Simulation summary

[rev-vdW-DF2] the reaction CHOH* → HCO* + H* on Mo(321) (remark: not checked against measurements): ΔE of reaction with adsorbates at infinite separation = -1.49 eV
[CCSD(T)//ωB97X-D3(BJ)] dissociative attachment process e + TeOCl → O + TeCl⁻ in the gas phase (remark: not checked against measurements): thermochemical threshold at 0 K = 1.31 eV
[HSE06] C-type yttria, F incorporated on the O sublattice next to F incorporated on the O sublattice (F_O–F_O), most stable geometry for each charge state (remark: the supercell may bias an open shell's anisotropy; not checked against measurements): formation energy relative to the unstrained crystal at -1.5% hydrostatic volume strain, charge -1, Fermi energy at the valence band edge = 144 meV, formation energy relative to the unstrained crystal at +1.5% hydrostatic volume strain, charge -1, Fermi energy at the valence band edge = -145 meV, formation energy relative to the unstrained crystal at -2% biaxial strain in the (001) plane, most stable orientation, defect charge -1, Fermi energy at the valence band edge = 136 meV, formation energy relative to the unstrained crystal at +2% biaxial strain in the (001) plane, most stable orientation, defect charge -1, Fermi energy at the valence band edge = -251 meV, formation enthalpy change of the defect in charge state -1 with uniaxial loading along [110] to -1% strain, preferred orientation, Fermi energy at the valence-band edge = 13 meV, formation enthalpy change of the defect in charge state -1 with uniaxial loading along [110] to +1% strain, preferred orientation, Fermi energy at the valence-band edge = -62 meV
[r²SCAN] amorphous Ga2O3, O atom (bonded to 3 Ga at 1.87 to 2.08 Å), defect-free, quenched sample 4 (remark: such values missed their lab check; a learned potential made the glass; the sign means little, as η is near 1): nuclear quadrupole coupling constant C_Q of ¹⁷O = -4.39 MHz, asymmetry ηQ of the quadrupole coupling tensor = 0.90